intermetallic PdCuSn₂ (P3̄m1) by N12 (remark: doubtful: it includes the strain energy of another functional's geometry) => formation energy -0.31 eV per atom
Ba3MgO (Pm-3m), neutral O vacancy, 40-atom cell, from the pure elements by MACE-MPA-0 (machine-learned potential) => formation energy 5.37 eV
intermetallic MnCoNi₆ (C2/m), neutral interstitial H atom, 32-atom simulation cell, with respect to the elemental phases by PET-OMat-S (machine-learned potential) => formation energy 0.11 eV
In₆AsSb₅ (C2), neutral missing Sb atom (site 3 of 5), 36-atom simulation cell, with respect to the elemental phases by GGA-PBEsol => formation energy 2.08 eV
intermetallic Pd₄Au₅ (Immm), (010) facet, 8.5 Å thick layer by GGA-PBEsol => theoretical band gap 0.00 eV
Ag5In2Sn2 (P-1), (010) surface, 10.1 Å film by optPBE-vdW (remark: doubtful: it includes the strain energy of another functional's geometry) => surface energy 0.56 J/m²
intermetallic LiCuAg₃Zn₄ (Imm2) by HSE => formation energy -0.09 eV per atom
Mn₂Co₂₁B₆ (manganese cobalt boride) (Fm3̄m), substitutional Zn on the Co site (3-fold site), substituted fraction x = 1/21 by HSE (remark: doubtful: the cells may be in different spin or electronic states, so their differences needn't come from the stated change) => density of states within about 0.4 eV of the Fermi level 0.228 states/eV per atom, spin polarisation near the Fermi level -20.29 %, net spin moment of the cell 42 μB
InSbS (C2/m), sheet, 2 layers by mTASK => ionization potential 5.38 eV
intermetallic CoPt₃Cu₂ (Pmm2), neutral Co-on-Pt antisite defect (next to 4 Co, 1 Cu and 7 Pt), 36-atom simulation cell, with respect to the elemental phases by r²SCAN+rVV10 (remark: doubtful: it includes the strain energy of another functional's geometry) => formation energy 0.06 eV
Hf₂TiSnTe₂S₆ (Pm) by r²SCAN+D3(BJ) => theoretical band gap 0.00 eV
PbMn₂I₆ (lead manganese iodide) (C2/m), two-dimensional (2D) nanosheet, 2-layer slab by SevenNet-l3i5+D3(BJ) (machine-learned potential) => cleavage energy 0.22 J/m²
CdHgSSe (Cm), substitutional As on the S site (site 1 of 4), substituted fraction x = 1/8 by HSE => theoretical widest gap near the Fermi level 0.507 eV, theoretical gap between filled and empty levels 0.000 eV
Pd₆Zn₂B (palladium zinc boride), (111)-oriented film, approximately 9 Å thick, indexed in the ordered unit cell, with Pt on the outermost Pd sites by vdW-DF-cx => work function 5.40 eV
Sc2Zr2O7 (C2/m), (110) surface, 15.8 Å film by r²SCAN+rVV10 => ionization potential 7.09 eV
PtCuTe4 (P2/m) by r²SCAN => lattice constant a 5.312 Å, lattice constant b 3.991 Å, lattice constant c 7.138 Å
BaPtPd2 (C2/m) by HSE => density of states within about 0.4 eV of the Fermi level 0.405 states/eV per atom
intermetallic Y₂Ni₃ (Cmce) by GGA-PBEsol (remark: without LO-TO splitting) => highest zone-center phonon frequency 281 cm⁻¹
Nb₂CN (P6₃/mmc), substitutional Cl on the C site, substituted fraction x = 1/8 by SCAN+rVV10 (remark: doubtful: it includes the strain energy of another functional's geometry) => substitution energy 0.81 eV
Ta₂Mo₂Se₇Te (Pm), neutral missing Ta atom (next to 4 Se and 2 Te), 24-atom simulation cell by r²SCAN+D3(BJ) => density of states within about 0.4 eV of the Fermi level 0.458 states/eV per atom
intermetallic ScZr₂Co (Pnma) by BEEF-vdW => theoretical band gap 0.00 eV
Ga₅PSb₄ (Imm2) by r²SCAN => mean electron effective mass 0.04 electron masses
intermetallic Ca₂AuGa (Fm3̄m), substitutional Si on the Ga site, substituted fraction x = 1/8 by r²SCAN => substitution energy 0.11 eV
cerium sulfide iodide (Pbca) by PBEsol+SOC => net magnetic moment 0.30 μB per atom